PdCd$_2$Cu$_2$Au$_2$ (space group Pmm2, #25), (1+1) SL
functional: r2SCAN
formation energy: -0.09 eV atom⁻¹

Lu$_6$Al$_2$CO (space group P4/mmm, #123), (2+2) SL
functional: PBEsol
formation energy: -0.92 eV atom⁻¹